| Crystal | Symmetry | System | Theory | Surface formation energy [J m-2] |
|---|---|---|---|---|
| Mo<sub>5</sub>W<sub>2</sub>(0001) slab | R-3m | 19.0 Å film | GGA-PBEsol | 3.43 |